At the hybrid DFT (HSE06) level, the (11-20) surface of Ir3Co [P-6m2] (4.0 Å film) shows a net magnetization of 0.86 μB per atom.

At the DFT (r2SCAN) level, CoO2 [R-3m] shows a net magnetization of 0.33 μB per atom.

At the HSEsol level, MnFeS<sub>2</sub> (manganese iron sulfide) [P-4m2] shows a net magnetization of 1.75 μB per atom.

At the HSEsol level, BaCoGe [P4/nmm] shows a net magnetization of 0.09 μB per atom.

At the DFT (r2SCAN) level, the (010) face of Ru-Co-Ni compound RuCoNi [Pmm2] (5.3 Å thick film) shows a net magnetization of 1.16 μB per atom.

At the hybrid DFT (HSE06) level, the (11-20) face of Co-Pd-Ni compound Co<sub>4</sub>PdNi [P3m1] (6.3 Å thick film) (remark: doubtful: the run may have ended in a false, metastable or unconverged electronic or spin state) shows a net magnetization of 1.58 μB per atom.

According to DFT-PBEsol, Pd2TbGe2(100) surface [I4/mmm] (d_slab = 4.2 Å) has a net magnetization of 1.16 μB per atom.

According to TM, a (0001) film of Co-Pd compound Co<sub>3</sub>Pd (around 8 angstroms thick, outermost palladium swapped out for tungsten) has a net magnetization of 1.00 μB per atom.

At the DFT (r2SCAN) level, Al4Co4Ni4CuAg3 [Immm] shows a net magnetization of 0.29 μB per atom.

According to hybrid DFT (HSE06), the (100) face of Fe-Pt-Ni compound Fe<sub>2</sub>PtNi [I4/mmm] (5.5 Å thick film) has a net magnetization of 2.00 μB per atom.

At the r²SCAN+D3(BJ) level, a sheet of VSn<sub>4</sub>Se<sub>10</sub> (vanadium tin selenide) [C2/m] (1 layer thick) shows a net magnetization of 0.07 μB per atom.

According to EV93, the Sc-Ti-Cu-Ga compound ScTiCu<sub>4</sub>Ga<sub>2</sub> [P4/mmm] has a net magnetization of 0.10 μB per atom.

According to hybrid DFT (HSE06), the (100) face of Fe-Pt-Pd-Ni compound Fe<sub>4</sub>Pt<sub>2</sub>Pd<sub>2</sub>Ni [C2/m] (10.7 Å thick film) has a net magnetization of 1.76 μB per atom.

According to hybrid DFT (HSE06), Ca3RuFe2O9 [P-3m1] has a net magnetization of 0.80 μB per atom.

At the AM05 level, the (001) surface of TaV2N [C2/m] (5.6 Å film) shows a net magnetization of 0.35 μB per atom.

According to DFT-PBEsol, the (110) face of Cr<sub>2</sub>CoGe (chromium cobalt germanide) [F-43m] (8.1 Å thick film) (remark: doubtful) has a net magnetization of 0.03 μB per atom.